2H-aluminium nitride, germanium-for-nitrogen substitution, charge +1, spin 1, about Cs symmetry, nucleus: N with 4 Al at 1.88 to 1.91 Å, 3.24 Å from the atom with the most spin; r2SCAN on HSE06 geometries; quadrupole coupling eQVzz/h of ¹⁴N 0.35 MHz; net spin on the atom (in its Voronoi cell) 0.053 electrons
beta-trisilicon tetranitride (#176), titanium-for-silicon substitution adjacent to a missing nitrogen atom, charge -2, spin 1/2, on the N site with 3 Si at a mean 1.74 Å, about Cs symmetry, nucleus: N with 2 Si at 1.67 Å and 1 Ti at 2.01 Å, 2.01 Å from the atom with the most spin, mean of 2 alike; r2SCAN on HSE06 geometries; quadrupole coupling eQVzz/h of ¹⁴N 1.27 MHz; net spin on the atom (in its Voronoi cell) 0.008 electrons
wurtzite GaN (P63mc), vacancy of Ga next to a vacancy of N, charge +1, spin 1/2, about C1 symmetry, nucleus: N with 4 Ga at 1.95 Å, 2.98 Å from the atom with the most spin; r2SCAN on HSE06 geometries; quadrupole coupling eQVzz/h of ¹⁴N -0.12 MHz; net spin on the atom (in its Voronoi cell) 0.041 electrons
Si2N2O (Cmc21), Al on Si's site next to a vacancy of O, charge 0, spin 1/2, about C1 symmetry, nucleus: N with 2 Si at 1.69 to 1.70 Å and 1 Al at 1.80 Å, 3.88 Å from the atom with the most spin; r2SCAN on HSE06 geometries (remark: this charge is never the stable one); quadrupole coupling eQVzz/h of ¹⁴N -1.68 MHz; net spin on the atom (in its Voronoi cell) 0.029 electrons